| compound | space group | experiment | functional | result |
|---|---|---|---|---|
| InNb6S8 | P-3 | - | r²SCAN | D_calc 5.60 g/cc; energy relative to competing phases 0 meV atom⁻¹; cohesive energy of the solid 5.51 eV atom⁻¹; DOS at E_F 0.19 per eV per atom |
| Ag2HgGeS4 | I-4 | Ag2HgGeS4 (orthorhombic): density = 5.629 g/cm³ (X-ray density) | r²SCAN | D_calc 5.52 g/cc; energy relative to competing phases -4 meV atom⁻¹; cohesive energy of the solid 3.03 eV atom⁻¹ |
| Zn2HfSnN4 | Pc | - | r²SCAN | D_calc 7.47 g/cc; energy relative to competing phases 45 meV atom⁻¹; cohesive energy of the solid 4.55 eV atom⁻¹ |
| CsK2P | P63mc | - | r2SCAN+rVV10 | D_calc 2.67 g/cc; energy relative to competing phases 21 meV atom⁻¹; cohesive energy of the solid 1.88 eV atom⁻¹ |
| Ra4Re6O19 | I23 | - | r²SCAN | D_calc 9.05 g/cc; energy relative to competing phases 0 meV atom⁻¹; cohesive energy of the solid 5.78 eV atom⁻¹; DOS at E_F 0.33 per eV per atom |
| Pr2GaAl2Ge | Pmm2 | - | r²SCAN | D_calc 5.68 g/cc; energy relative to competing phases 33 meV atom⁻¹; DOS at E_F 0.33 per eV per atom |
| La3CuAs2Te2 | Fdd2 | - | r²SCAN | D_calc 6.68 g/cc; energy relative to competing phases 54 meV atom⁻¹; cohesive energy of the solid 4.76 eV atom⁻¹ |
| CrN | P6_3/mmc | CrN (NaCl type, Fm-3m): density = 6.1 g/cm³ (X-ray density, X-ray powder diffraction), cohesive energy = 5.14 eV per atom | r²SCAN | D_calc 6.20 g/cc; energy relative to competing phases 22 meV atom⁻¹; cohesive energy of the solid 4.98 eV atom⁻¹ |
| Ti3NbN4 | P6_3/mmc | - | r²SCAN | D_calc 6.21 g/cc; energy relative to competing phases 9 meV atom⁻¹; cohesive energy of the solid 6.73 eV atom⁻¹; DOS at E_F 0.49 per eV per atom |
| K4NaCo12Te12 | Cmmm | - | r²SCAN | D_calc 5.37 g/cc; cohesive energy of the solid 3.36 eV atom⁻¹; DOS at E_F 0.28 per eV per atom |
| Cs2NaS | P63/mmc | - | vdW-DF3-opt2 | D_calc 2.83 g/cc; energy relative to competing phases 90 meV atom⁻¹; DOS at E_F 0.35 per eV per atom |
| La3YO6 | R-3 | - | r²SCAN | D_calc 5.71 g/cc; energy relative to competing phases 4 meV atom⁻¹; cohesive energy of the solid 7.02 eV atom⁻¹ |